{"compound": "bare Ru(0001)", "system": "Cl atom (in Cl3Mo; bonded to Mo, and to Ru of the surface; Cl-Mo 2.48 Å, Cl-surface Ru 2.52 Å) of the adsorbed product of the step MoCl4* → MoCl3* + Cl* (earlier: MoCl5 dissociates at its bond to Cl), coverage 0.99 per nm²", "method": "r2SCAN+rVV10", "remark": "the product may have lower forms", "height above the adsorbate-free surface's top heavy atom [Å]": 2.5}
{"compound": "amorphous oxide of Ga and Zn in the atomic ratio 2:1", "system": "O atom (bonded to 2 Ga and 1 Zn; 2.79 Å from the defect) at an O vacancy holding one H (charge +1; as H on metal; the missing O was bonded to 3 Ga; nearest metals Ga at 1.9 Å, Ga at 2.4 Å, Ga at 2.6 Å, Ga at 3.0 Å and Zn at 3.3 Å)", "method": "HSE06 on r2SCAN geometries", "remark": "such values missed their lab check; a learned potential made the glass; includes a lasting rearrangement of the glass", "quadrupole coupling C_Q of ¹⁷O [MHz]": -4.41}
{"compound": "disordered RuO₂/Ru(0001) with 3.8 OH nm⁻², a stand-in for ruthenium's native oxide", "system": "reaction HfCl4 → HfCl3* + Cl*, in-plane cell area 1.57 nm²", "method": "rev-vdW-DF2//r2SCAN+rVV10", "remark": "r2SCAN+rVV10 missed its lab check on barriers; from a constrained structure, not a true saddle; its electronic state is in doubt; one patch of a glass that a learned potential made", "transition-state energy (relative to the separated reactants) [eV]": -1.65}
{"compound": "first transition state in the aqueous oxidation of the Si-H bond of Si(OH)3-H by peracetic acid", "system": "3 further explicit waters, etchant at 1 mol/L, multistep oxidation; at this point: Si-O forms and H transfer", "method": "B3LYP-D4/C-PCM", "Si-H distance (bond to the leaving group) [Å]": 1.468, "magnitude of the imaginary frequency [cm-1]": 508, "Si-O distance (forming bond) [Å]": 2.104, "angle between the forming bond and the bond to the leaving group [degrees]": 81}
{"compound": "single As-for-Ni substitution in the outermost atomic layer of the Ni-terminated (100) facet of δ-Ni₂Si", "system": "unit cell with b < a < c", "method": "r2SCAN+rVV10 on rescaled rev-vdW-DF2 geometries", "remark": "the same calculation in rev-vdW-DF2 missed its lab check on pure metals; metastable, as the impurity lies lower away from the site", "segregation energy (from the like site 4.4 Å deep, negative if this site is favored) [eV]": -3.43}
{"compound": "the gas-phase dissociation HfCp(OMe)3 → Hf(OMe)3 + Cp", "method": "B2GP-PLYP-D3(BJ)//ωB97X-D3(BJ)", "remark": "not checked against measurements", "bond dissociation energy at 0 K [eV]": 4.29}
{"compound": "reaction Ti(N(CH3)2)2* + H* → Ti(N(CH3)2)* + HN(CH3)2* on Al-terminated γ-TiAl(110)", "method": "RPBE//rev-vdW-DF2", "remark": "this method puts whole depositions too far uphill; may include the slab's own magnetism", "reaction energy (each species adsorbed separately) [eV]": 0.79}
{"compound": "rutile TiO₂", "system": "(001) film strained 25% of the way to the lattice of SnO2, space group I212121, the ideal rutile cell's axes a ≤ b", "method": "PBEsol on r2SCAN+rVV10 geometries", "remark": "not checked against measurements; its symmetry isn't settled", "mean Born effective charge of Ti along a [e]": 6.10, "mean Born effective charge of Ti along b [e]": 6.10, "mean Born effective charge of Ti along c [e]": 7.65, "mean Born effective charge of O along a [e]": -3.05, "mean Born effective charge of O along b [e]": -3.05, "mean Born effective charge of O along c [e]": -3.83}
{"compound": "a stack of SiO2 on Ge(001)", "system": "interface 2", "method": "hybrid DFT (HSE06)", "remark": "one small model of the interface; this method missed its lab check", "valence band offset (VBM of Ge less that of amorphous SiO2) [eV]": 3.76, "conduction band offset (CBM of amorphous SiO2 less that of Ge) [eV]": 3.04}
{"compound": "a-InGaZnO (In:Ga:Zn = 4:1:1)", "system": "O atom (bonded to 1 In and 2 Ga at 1.85 to 2.13 Å), melt-quench model no. 1, without defects", "method": "DFT (r2SCAN)", "remark": "such values missed their lab check; a learned potential made the glass", "quadrupole coupling C_Q of ¹⁷O [MHz]": 5.34, "field-gradient asymmetry η": 0.45}
{"compound": "InGaZnO₄ in a low-density amorphous state at 5.53 g/cm³", "system": "Ga atom (bonded to 5 O; 2.94 Å from the defect) at interstitial H (charge +1; as a hydroxyl; nearest metals In at 2.5 Å, Zn at 2.6 Å, Zn at 2.8 Å, Ga at 2.9 Å and Zn at 3.2 Å)", "method": "HSE06 on r2SCAN geometries", "remark": "such values missed their lab check; a learned potential made the glass", "quadrupole coupling C_Q of ⁷¹Ga [MHz]": -18.3}
{"compound": "gas-phase dissociative electron attachment e⁻ + SiMe2(OSiH3) → SiMe(OSiH3) + CH3⁻", "method": "r2SCAN-D4//ωB97X-D3(BJ)", "remark": "not checked against measurements", "thermochemical threshold energy at 0 K [eV]": 2.56}
{"compound": "Σ5 (310)[001] symmetric tilt grain boundary in bcc Nb", "method": "RPBE", "remark": "the same calculation in r2SCAN missed its lab check", "grain boundary energy [J/m²]": 1.138}
{"compound": "reaction Ti(CH3NCH2)(N(CH3)2)3* → Ti(N(CH3)2)3* + CH3NCH2* on Si-terminated C54-TiSi2(111)", "method": "rev-vdW-DF2", "remark": "the surface itself rearranges", "Ti-N distance in the transition state (breaking bond) [Å]": 2.50, "magnitude of the transition state's imaginary frequency (rigid slab) [cm-1]": 95, "net Bader charge on the adsorbate in the transition state [e]": -1.11, "zero-point correction to the forward barrier [eV]": -0.04}
{"compound": "monoclinic ZrO₂(010) sandwiched between TiN(001) electrodes", "system": "mean line of the regular Ti atoms inside the electrode in a stack", "method": "PBEsol on r2SCAN geometries", "remark": "one small model of the interface; the stack has a lower, rebuilt form", "standard deviation over atoms of the initial-state Ti 2p shift [eV]": 0.02}
{"compound": "amorphous oxide of In and Zn in the atomic ratio 1:1", "system": "In atom (bonded to 6 O; 3.96 Å from the defect) at an O vacancy holding one H (charge +1; as H on metal; the missing O was bonded to 1 In and 3 Zn; nearest metals Zn at 1.9 Å, In at 1.9 Å, Zn at 2.1 Å, Zn at 2.6 Å and Zn at 3.3 Å)", "method": "LAK on r2SCAN geometries", "remark": "such values missed their lab check, which had only other elements; a learned potential made the glass", "quadrupole coupling C_Q of ¹¹⁵In [MHz]": -167}
{"compound": "Cu", "space_group": "No. 225", "system": "substitutional-interstitial Ta-H pair (Ta on the Cu site), 108-site supercell, pair separation 1.98 Å, 4 common host neighbors, H coordinated by 5 Cu", "method": "RPBE on rescaled r2SCAN geometries", "remark": "not checked against measurements", "binding energy (positive if they attract) [eV]": 0.099}
{"compound": "layered hexagonal phase of AlN with a neodymium cation fraction of 33.3%, constrained to stay flat", "system": "fully relaxed Al₃₂Nd₁₆N₄₈ supercell, one special quasi-random structure", "method": "DFT (LDA)", "remark": "not checked against measurements", "lattice constant a [Å]": 3.553, "lattice constant c [Å]": 4.662}
{"compound": "amorphous oxide of In and Ga in the atomic ratio 1:2", "system": "In atom (bonded to 6 O at 2.09 to 2.41 Å), melt-quench model no. 2, without defects", "method": "LAK on r2SCAN geometries", "remark": "such values missed their lab check, which had only other elements; a learned potential made the glass; the sign means little, as η is near 1", "quadrupole coupling C_Q of ¹¹⁵In [MHz]": -155}
{"compound": "Si₂₇C₁₈O₄₅H₅₄ model of organosilicate glass (SiCOH) with a methyl-to-silicon ratio of 2:3", "system": "reaction Si-CH3 + HF → Si-F + CH4 of one molecule with one Si-CH3 bond, single site chosen for a low-energy transition state: bond length 1.83 Å, Si under attack with 3 O and 1 C neighbors, departing C with 3 H and 1 Si neighbors and angles to the bond of 110°, 111° and 113°", "method": "rev-vdW-DF2 on r2SCAN+rVV10 geometries", "remark": "barely checked against measurements; the glass is a bond-switching model; probably about 0.2 eV too low, to judge by coupled cluster on molecules", "transition-state energy (relative to the free gas and the empty glass) [eV]": 1.29, "activation barrier (from the molecule's lowest state beside the bond) [eV]": 1.67}
{"compound": "SiMe3(NHSiMe3) adsorbed on a free monolayer of MoS2", "system": "0.72 intact molecules per nm²", "method": "r2SCAN+rVV10", "shortest nonbonded distance from adsorbate H to surface S [Å]": 2.88}
{"compound": "a-InGaZnO (In:Ga:Zn = 2:3:1)", "system": "Ga atom (neighbours O at 1.80, 1.87 and 2.09 Å; nearest metal Zn at 3.10 Å; 1.73 Å from the defect) with the most spin in its sphere at an O vacancy (charge +1; the missing O was bonded to 1 In and 2 Ga; nearest metals Ga at 1.7 Å, In at 2.1 Å, Ga at 2.3 Å, Ga at 3.2 Å and Ga at 3.7 Å)", "method": "LAK on r2SCAN geometries", "remark": "not checked against measurements; a learned potential made the glass; the isotropic part lacks core polarization; this form is never the stable one in HSE06", "isotropic ⁶⁹Ga hyperfine coupling [MHz]": 2656, "principal ⁶⁹Ga hyperfine value (smallest in size) [MHz]": 2582, "principal ⁶⁹Ga hyperfine value (middle in size) [MHz]": 2586, "principal ⁶⁹Ga hyperfine value (largest in size) [MHz]": 2800}
{"compound": "one Au adatom on freestanding perfect h-BN monolayer with the in-plane lattice expanded by 2% biaxially", "method": "RPBE on r2SCAN+rVV10 geometries", "remark": "not checked against measurements", "barrier to pass through the sheet from where it lands [eV]": 8.06}
{"compound": "HCl adsorbed on GaAs(100)-(2×2), ending in As-S pairs", "system": "0.78 intact molecules per nm²", "method": "r2SCAN+rVV10", "remark": "not checked against measurements", "adsorption energy (negative if bound) [eV]": -0.37}
{"compound": "pristine (101) face of TiO₂ in the anatase structure", "system": "ordered monolayer of the phosphonic acid C11H25O3P (R-PO(OH)2 → RPO3H* + H*, R = undecyl, H* on a surface anion), surface density 3.45 molecules per nm², 2 in each cell", "method": "optB88-vdW on rev-vdW-DF2 geometries", "remark": "this kind of calculation missed its lab check; such changes were mostly too negative", "change in work function on coating (the step in the vacuum level, with no band bending) [eV]": -1.35}
{"compound": "amorphous In-Ga-Zn oxide (In:Ga:Zn = 2:1:1)", "system": "Zn atom (bonded to 4 O; to 5 O without the defect; 3.45 Å from the defect) at interstitial H (charge -1; as a hydroxyl; nearest metals In at 2.5 Å, Zn at 2.6 Å, Ga at 2.6 Å, In at 2.6 Å and In at 3.0 Å)", "method": "DFT (r2SCAN)", "remark": "such values missed their lab check; a learned potential made the glass; it may ionize in a larger cell; metals trap two of the electrons, and in HSE06 such forms are almost never as stable as charge +1; includes a lasting rearrangement of the glass", "quadrupole coupling C_Q of ⁶⁷Zn [MHz]": 42.9, "field-gradient asymmetry η": 0.40}
{"compound": "aqueous [Fe(H2PO2)(H2O)5]²⁺", "system": "octahedral, sextet, ligand bound by 1 O; ligand, in any protonation state: hypophosphite", "method": "ωB97M-V/SMD//B3LYP-D4 with no outer waters", "Wiberg bond order from Fe to the ligand's O": 0.49, "lowest Wiberg bond order from Fe to water": 0.21, "highest Wiberg bond order from Fe to water": 0.27}
{"compound": "a free-standing (011) film of 6 cation layers cut from polar orthorhombic (Pca21) HfO2", "system": "polar axis c, bare", "method": "r2SCAN+rVV10", "remark": "this method missed its lab check; it may have no barrier to the lower form; only metastable", "change from the bulk in the spacing between cation layers 1 and 2 (counted from the polarization's positive face) [%]": -3.9, "change from the bulk in the spacing between cation layers 2 and 3 (counted from the polarization's positive face) [%]": 3.3, "change from the bulk in the spacing between cation layers 3 and 4 (counted from the polarization's positive face) [%]": -5.6, "change from the bulk in the spacing between cation layers 4 and 5 (counted from the polarization's positive face) [%]": 11.4, "change from the bulk in the spacing between cation layers 5 and 6 (counted from the polarization's positive face) [%]": -16.7}
{"compound": "a-InGaZnO (In:Ga:Zn = 1:1:4)", "system": "Zn atom (bonded to 4 O at 1.94 to 2.07 Å), melt-quench model no. 2, without defects", "method": "r2SCAN with semicore states", "remark": "such values missed their lab check; a learned potential made the glass", "quadrupole coupling C_Q of ⁶⁷Zn [MHz]": -19.6}
{"compound": "the reaction AlH(CH3)* → AlH* + CH3* on Al/Ni-terminated NiAl(110)", "method": "r2SCAN+rVV10//rev-vdW-DF2", "remark": "this method puts whole depositions too far uphill", "reaction energy (each species adsorbed separately) [eV]": 0.81}
{"compound": "amorphous oxide of In and Zn in the atomic ratio 2:1", "system": "O atom (bonded to 3 In and 1 Zn; 3.57 Å from the defect) at an O vacancy (charge 0; the missing O was bonded to 3 In; nearest metals In at 1.7 Å, In at 1.8 Å, In at 2.8 Å, In at 3.3 Å and In at 3.7 Å)", "method": "HSE06 on r2SCAN geometries", "remark": "such values missed their lab check; a learned potential made the glass", "quadrupole coupling C_Q of ¹⁷O [MHz]": 2.71}
{"compound": "Ga–As oxidation by H₂O₂(aq) in GaAs modeled as the GaCl₂(H₂O)-AsH₂ cluster", "system": "3 extra explicit H2O, [etchant] = 1 M, multistep oxidation pathway", "method": "PBE0-D3(BJ)/SMD//B3LYP-D4", "remark": "this method missed its lab check; B3LYP-D4 and ωB97M-V disagree, so the saddle may be misplaced; the metal has fewer neighbors than in many solids, so may react far more easily than its film; the metal may hold too few waters; ωB97M-V's barriers on metals are below measured ones", "Gibbs energy barrier at 25 °C (largest rise from the reactants or any minimum reached first) [kJ/mol]": 76.1, "log10 of the Eyring rate per bond in s⁻¹ (25 °C, 1 mol/L of etchant)": -0.5}